Calculated properties

Within r2SCAN+rVV10, K5BP2Cl2 [Cmmm] is found to have a cell volume per atom of 30.5 Å³ per atom.
ordered K₀.₅Li₀.₅CoO₂ [R3̄m] was studied in DFT-PBEsol, where its cell volume per atom equals 9.3 Å³ per atom.